Calculated properties

* IrSnTe4 in P2/m, #10: r2SCAN+D3(BJ)-ATM density of states within about 0.2 eV of the Fermi energy 0.333 states/eV per atom
* Ta3Co2Mo4 in P-3m1: PBEsol density of states within about 0.2 eV of the Fermi energy 1.007 states/eV per atom, spin polarisation of the electronic states near the Fermi level 11.17 %, largest local spin magnetic moment μ_spin 1.248 Bohr magnetons
* CoNiSi2 in P21, #4, in the CoPtSi2 lattice: r2SCAN density of states within about 0.2 eV of the Fermi energy 0.470 states/eV per atom
* Zr8OsRu in P-1, #2: PBEsol density of states within about 0.2 eV of the Fermi energy 1.074 states/eV per atom
* cubic Laves phase TiCr2, -1.2% uniaxial strain parallel to [111]: r2SCAN (remark: doubtful: the k-mesh, or the interpolation on it, may be too coarse) density of states within about 0.2 eV of the Fermi energy 0.496 states/eV per atom
* WAl2 in I4/mmm, #139: HSE06 density of states within about 0.2 eV of the Fermi energy 0.572 states/eV per atom, mean Fermi speed 4.698 10⁵ m/s
* Cr3C2 in Cmcm, #63: optB86b-vdW density of states within about 0.2 eV of the Fermi energy 0.747 states/eV per atom
* TaSi4C5 in P3m1: HLE17 density of states within about 0.2 eV of the Fermi energy 0.280 states/eV per atom
* LaAu2Li2 in I4/mmm, -1.6% biaxial strain in the (001) plane: AM05 density of states within about 0.2 eV of the Fermi energy 0.470 states/eV per atom, energy relative to the unstrained structure 2.987 meV atom⁻¹, direction-averaged in-plane stress σip (positive for tension) -1.547 GPa
* VTaSiC3 in P3m1, -0.5% uniaxial strain along [1-100]: LAK density of states within about 0.2 eV of the Fermi energy 0.415 states/eV per atom
* Pd3Au2Ga2 in C2/m, #12, -3% axial strain along [001] at fixed cross-section: vdW-DF2 density of states within about 0.2 eV of the Fermi energy 0.334 states/eV per atom
* Mo5Ni4 in I4/mmm, #139, -2% uniaxial strain parallel to [110]: PBEsol density of states within about 0.2 eV of the Fermi energy 0.860 states/eV per atom, energy relative to the unstrained structure 2.532 meV atom⁻¹, uniaxial tensile stress (negative in compression) -3.068 GPa
* InGa3PBi3 in Pmm2, #25: SCAN+rVV10 density of states within about 0.2 eV of the Fermi energy 0.127 states/eV per atom
* RuZn4Cd2 in I4/mmm, #139: r2SCAN+rVV10 density of states within about 0.2 eV of the Fermi energy 0.392 states/eV per atom
* Zr6C in P-31m, #162: WC density of states within about 0.2 eV of the Fermi energy 0.960 states/eV per atom
* Zn3Ge in P63/mmc: MVS density of states within about 0.2 eV of the Fermi energy 0.313 states/eV per atom
* VRu2NbN4 in P3m1, #156: PBEsol density of states within about 0.2 eV of the Fermi energy 0.621 states/eV per atom
* CrCo3S4 in P-43m, #215, ε_biax = +2% in the (001) plane: rSCAN (remark: doubtful: the average over energy may be far from the value at the Fermi level itself, and can even change the other way) density of states within about 0.2 eV of the Fermi energy 0.834 states/eV per atom
* VRuCoIn in P4mm, #99: r2SCAN+SOC density of states within about 0.2 eV of the Fermi energy 0.554 states/eV per atom, largest local spin magnetic moment μ_spin 1.357 Bohr magnetons, largest magnitude of the atomic orbital moment μL 0.044 Bohr magnetons
* La2Ru2CPb2 in C2/m, #12, at 1 gigapascals: PBEsol density of states within about 0.2 eV of the Fermi energy 0.576 states/eV per atom
* Rh3Sn4 in R-3m, #166: HSE06 density of states within about 0.2 eV of the Fermi energy 0.571 states/eV per atom
* MnFePtNi5 in Amm2, on the lattice of MnFeCoNi5: r2SCAN+rVV10 density of states within about 0.2 eV of the Fermi energy 0.434 states/eV per atom, spin polarisation of the electronic states near the Fermi level -37.26 %, largest local spin magnetic moment μ_spin 3.587 Bohr magnetons
* Pd4Cu5 in C2/m, #12: r2SCAN density of states within about 0.2 eV of the Fermi energy 0.356 states/eV per atom
* Sr3PtIn3Sn2 in P-62m, #189, -0.5% uniaxial strain parallel to [0001]: r2SCAN density of states within about 0.2 eV of the Fermi energy 0.372 states/eV per atom
* CaAg2 in Imma, +1% biaxial strain in the (001) plane: PBEsol (remark: doubtful: the k-mesh, or the interpolation on it, may be too coarse) density of states within about 0.2 eV of the Fermi energy 0.382 states/eV per atom
* Hf2Ir2Co2InSn in P-4m2, #115, in the Hf2Ir2Co2ZnIn lattice: PBEsol density of states within about 0.2 eV of the Fermi energy 0.533 states/eV per atom, spin polarisation of the electronic states near the Fermi level 1.29 %, largest local spin magnetic moment μ_spin 1.137 Bohr magnetons
* Zr4N5 in I4/m, +1.6% biaxial strain in the (001) plane: PBEsol density of states within about 0.2 eV of the Fermi energy 0.205 states/eV per atom, energy relative to the unstrained structure 6.285 meV atom⁻¹, direction-averaged in-plane stress σip (positive for tension) 4.627 GPa
* TaAu3 in Fm-3m, #225: MS-PBEl density of states within about 0.2 eV of the Fermi energy 0.402 states/eV per atom, mean Fermi speed 6.145 10⁵ m/s
* Y3FeIn5 in P-62m, #189: HISS (remark: not the ground state) density of states within about 0.2 eV of the Fermi energy 0.296 states/eV per atom, spin polarisation of the electronic states near the Fermi level 11.46 %, largest local spin magnetic moment μ_spin 3.215 Bohr magnetons
* CaWMnP2 in I-4m2, #119, -2% uniaxial strain parallel to [100]: MVS density of states within about 0.2 eV of the Fermi energy 0.489 states/eV per atom, spin polarisation of the electronic states near the Fermi level -14.05 %, largest local spin magnetic moment μ_spin 3.156 Bohr magnetons
* FeNbF6 in Fm-3m, at 1.5 GPa: r2SCAN (remark: doubtful: the run may have ended in a false, metastable or unconverged electronic or spin state) density of states within about 0.2 eV of the Fermi energy 0.582 states/eV per atom, spin polarisation of the electronic states near the Fermi level -100 %
* CrCo4Ga3 in P4/mmm, #123: r2SCAN density of states within about 0.2 eV of the Fermi energy 0.398 states/eV per atom, spin polarisation of the electronic states near the Fermi level 54.88 %, largest local spin magnetic moment μ_spin 1.793 Bohr magnetons